Computed values

We ran r2SCAN+rVV10 on the reaction O-H* + Ru(EtCp)2 → O-Ru(EtCp)* + EtCpH (Ru(EtCp)2 = bis(ethylcyclopentadienyl)ruthenium) at a full inhibitor layer of acetic acid (bound by AcOH + OH* → C2H3O2* + H2O; 3.4 per nm²), less one molecule per cell, on amorphous SiO2 with 4.1 OH/nm² (A = 1.45 nm² per cell) (remark: one patch of a glass that a learned potential made; the slab has a lower form) and found that its reacting H-C distance at the transition state is 1.15 Å, its reacting Ru-O distance at the transition state is 2.86 Å, its reacting O-H distance at the transition state is 1.66 Å, its smallest of 5 reacting Ru–C interatomic distances at the saddle point is 2.18 Å and its maximum reacting Ru-C separation at the transition state among 5 is 2.39 Å.